{"compound": "Ge", "system": "substitutional Os, total magnetization (μB): 0 for q = 0, 1 for q = -1", "method": "r2SCAN meta-GGA", "remark": "one charge would lose its carrier to a band; depends on the cell's size; this method missed its lab check", "(0/−1) charge transition level above the VBM [eV]": 0.53, "(0/−1) charge transition level below the CBM [eV]": -0.08}